Crystal & Space group & System & Method & Remark & Result \\
\hline
TaF4 & I4/mmm & - & r²SCAN+D3(BJ) & doubtful & c 7.884 Å \\
ScZrSnC & P6$_{3}$mc & - & MACE-MPA-0 (machine-learned potential) & - & lowest optical phonon frequency at Γ (imaginary shown as negative) 57.47 1/cm \\
Ag$_{2}$Tl & Cm & - & BEEF-vdW & - & V/N 23.3 Å^3/atom \\
Ba$_{2}$SrO$_{3}$ & Immm & -1.5% uniaxial strain along [010] & r²SCAN+D3(BJ)-ATM & - & calculated energy band gap 2.43 eV \\
TiPtNiZn & I$\bar{4}$m2 & - & r2SCAN meta-GGA & without LO-TO splitting & maximum zone-center phonon frequency (no LO-TO splitting) 279 1/cm \\
Ta2V2CN & Pm & - & DFT (PBEsol) & - & K$_{0}$ 258 GPa \\
CsTlSiCl$_{5}$Br & Imm2 & - & DFT (PBEsol) & - & mean high-frequency relative permittivity 3.503; direction-averaged n(0) 1.872 \\
Hf2Mn3Ir & R-3m & - & SevenNet-0 (machine-learned potential) & not the ground state; doubtful: it relaxed to a cell whose proportions differ from the given one's by over 8% & formation enthalpy -0.40 eV per atom \\